DFT results

According to RPBE, GB diffusion of Mn in the Σ5 (210)[001] symmetric tilt GB of fcc Ir (remark: the same calculation in r2SCAN missed its lab check) has a Q along [001] (formation + migration) of 2.33 eV, a Q along [1-20] (formation + migration) of 2.72 eV, a minimum activation energy over directions, referenced to bulk diffusion of -1.65 eV and a Qgb,min − Q_bulk + E_seg of -1.71 eV.
According to r²SCAN, magnesium diffusing along a symmetric Σ3 (112)[1-10] tilt grain boundary in BCC molybdenum (remark: this method missed its lab check) has a Q along [1-10] (formation + migration) of 3.98 eV, a Q along [11-1] (formation + migration) of 3.80 eV, a minimum activation energy over directions, referenced to bulk diffusion of -0.52 eV and a Qgb,min − Q_bulk + E_seg of -0.54 eV.